Experiment gives SiC (3C, F-43m) a smallest direct gap of 6.0 eV (298 K). According to r²SCAN, 84R-SiC [R3m] has a computed Eg^dir of 3.50 eV.